First-principles data

| Compound | Symmetry | System | Functional | Remark | Defect–dislocation interaction energy at defect charge q = 0, with attraction counted as positive [eV] |
|---|---|---|---|---|---|
| Si | Fd-3m | Sn on Si's site at the perfect screw dislocation, Burgers vector 1/2⟨110⟩, line along ⟨110⟩, core structure: glide set, reconstructed with a double period, one defect per 15.4 Å of line | r²SCAN | this method missed its lab check | 0.31 |